Computed values

When CrCs₂Br₂Cl₂ (space group Cmce, orthorhombic) is calculated with r²SCAN+U+rVV10 shifted to the HSE06 gap, the long-wavelength limit of the optical refractive index n∞ is 1.76, the high-frequency dielectric constant is 3.10, the 589 nm refractive index is 1.82, the birefringence Δn at long wavelengths is 0.039, the Δn at 589 nm is 0.087 and the V-number is 12. We ran r²SCAN shifted to the HSE06 gap on NbSb₃P₆O₂₄ (space group R3, rhombohedral) and found that its long-wavelength limit of the optical refractive index n∞ is 1.77, its high-frequency dielectric constant is 3.13, its 589 nm refractive index is 1.82, its birefringence Δn at long wavelengths is 0.016, its Δn at 589 nm is 0.016 and its photon energy at which the direct absorption coefficient reaches 1 μm⁻¹ is 3.02 eV. We ran r²SCAN shifted to the HSE06 gap on AcMgIO6 (space group P312) and found that its long-wavelength limit of the optical refractive index n∞ is 1.81, its high-frequency dielectric constant is 3.27, its 589 nm refractive index is 1.83, its birefringence Δn at long wavelengths is 0.006, its Δn at 589 nm is 0.006 and its V-number is 48. We ran r²SCAN shifted to the HSE06 gap on CsAl(SeO4)2 (space group P-3) and found that its long-wavelength limit of the optical refractive index n∞ is 1.65, its high-frequency dielectric constant is 2.71, its 589 nm refractive index is 1.66, its birefringence Δn at long wavelengths is 0.013, its Δn at 589 nm is 0.014 and its V-number is 57. We ran r²SCAN+U shifted to the HSE06 gap on NiMgGeO₄ (space group Imma, orthorhombic) and found that its long-wavelength limit of the optical refractive index n∞ is 1.87, its high-frequency dielectric constant is 3.49, its 589 nm refractive index is 1.90, its birefringence Δn at long wavelengths is 0.017, its Δn at 589 nm is 0.020 and its V-number is 40. We ran r²SCAN shifted to the HSE06 gap on GaCoSe₃ (space group Pnma, orthorhombic) and found that its long-wavelength limit of the optical refractive index n∞ is 3.09, its high-frequency dielectric constant is 9.52, its 589 nm refractive index is 4.01, its birefringence Δn at long wavelengths is 0.238, its Δn at 589 nm is 0.602 and its photon energy at which the direct absorption coefficient reaches 1 μm⁻¹ is 1.74 eV. We ran r²SCAN+U shifted to the HSE06 gap on WPO₄F (space group C2/c, monoclinic) and found that its long-wavelength limit of the optical refractive index n∞ is 1.81, its high-frequency dielectric constant is 3.28, its 589 nm refractive index is 1.90, its birefringence Δn at long wavelengths is 0.111, its Δn at 589 nm is 0.148 and its photon energy at which the direct absorption coefficient reaches 1 μm⁻¹ is 2.20 eV. When C₂₄H₃₆N₁₀Ni (space group P1̄, triclinic) is calculated with r²SCAN+rVV10 shifted to the HSE06 gap, the long-wavelength limit of the optical refractive index n∞ is 1.74, the high-frequency dielectric constant is 3.02, the 589 nm refractive index is 1.78, the birefringence Δn at long wavelengths is 0.150, the Δn at 589 nm is 0.167 and the V-number is 26. We ran r²SCAN shifted to the HSE06 gap on ScVO₈Se₂ (space group P2₁/c, monoclinic) and found that its long-wavelength limit of the optical refractive index n∞ is 1.92, its high-frequency dielectric constant is 3.71, its 589 nm refractive index is 1.97, its birefringence Δn at long wavelengths is 0.103, its Δn at 589 nm is 0.113 and its V-number is 26. When WGa₂MnO₈ (space group Cmmm, orthorhombic) is calculated with r²SCAN+U shifted to the HSE06 gap, the long-wavelength limit of the optical refractive index n∞ is 2.34, the high-frequency dielectric constant is 5.49, the 589 nm refractive index is 2.47, the birefringence Δn at long wavelengths is 0.269, the Δn at 589 nm is 0.315 and the photon energy at which the direct absorption coefficient reaches 1 μm⁻¹ is 2.98 eV. We ran r²SCAN shifted to the HSE06 gap on BaCaPuO6 (space group P-31c) and found that its long-wavelength limit of the optical refractive index n∞ is 2.04, its high-frequency dielectric constant is 4.15, its 589 nm refractive index is 2.15, its birefringence Δn at long wavelengths is 0.070, its Δn at 589 nm is 0.077 and its photon energy at which the direct absorption coefficient reaches 1 μm⁻¹ is 2.50 eV. When C14H26N4O8S (space group P1) is calculated with r²SCAN+rVV10 shifted to the HSE06 gap, the long-wavelength limit of the optical refractive index n∞ is 1.58, the high-frequency dielectric constant is 2.49, the 589 nm refractive index is 1.59, the birefringence Δn at long wavelengths is 0.050, the Δn at 589 nm is 0.054 and the V-number is 62.